First-principles data

Calculations on an O atom (bonded to 3 Zn at 1.87 to 1.92 Å) in low-density amorphous InGaZnO4 (5.24 g/cm³) (non-defective cell, melt-quench realization 8) with r2SCAN with semicore states (remark: such values missed their lab check; a learned potential made the glass) yield a ¹⁷O C_Q of 3.07 MHz.